DFT results

a learned potential, on slabs that it relaxed and DFT didn't run on monoclinic HfAlKSiN₄ in P2₁/m finished: mean surface energy of the equilibrium shape, from slabs that a learned potential relaxed and DFT didn't = 1.10 J/m², share of the equilibrium shape on its main form of face, from slabs that a learned potential relaxed and DFT didn't = 34 %, flatness of the equilibrium shape, from slabs that a learned potential relaxed and DFT didn't = 1.5, elongation of the equilibrium shape, from slabs that a learned potential relaxed and DFT didn't = 1.12, sphericity of the equilibrium shape, from slabs that a learned potential relaxed and DFT didn't = 0.84
a learned potential, on slabs that it relaxed and DFT didn't run on tetragonal Fe₄SiSb₂ in I4/mcm finished: mean surface energy of the equilibrium shape, from slabs that a learned potential relaxed and DFT didn't = 1.13 J/m², share of the equilibrium shape on its main form of face, from slabs that a learned potential relaxed and DFT didn't = 41 %, flatness of the equilibrium shape, from slabs that a learned potential relaxed and DFT didn't = 1, elongation of the equilibrium shape, from slabs that a learned potential relaxed and DFT didn't = 1.15, sphericity of the equilibrium shape, from slabs that a learned potential relaxed and DFT didn't = 0.94